At the r²SCAN level, the tetragonal Hf$_8$Sn (100) surface in I4/mmm (14.2 Å film) shows a density of states within about 0.2 eV of the Fermi level of 0.999 states/eV per atom.
According to r²SCAN, cubic TiNb in Pm$\bar{3}$m has a density of states within about 0.2 eV of the Fermi level of 1.961 states/eV per atom and a mean Fermi velocity of 3.914 10⁵ m/s.
According to DFT-LDA, cubic ZrCd$_3$ in Pm$\bar{3}$m has a density of states within about 0.2 eV of the Fermi level of 0.820 states/eV per atom and a mean Fermi velocity of 3.887 10⁵ m/s.
At the HSE level, the γ′-trinickel aluminide (311) surface in Pm$\bar{3}$m (6.4 Å film) shows a density of states within about 0.2 eV of the Fermi level of 0.266 states/eV per atom, a spin polarisation near the Fermi level of 30.00 % and a largest spin moment on one atom of 0.886 μB.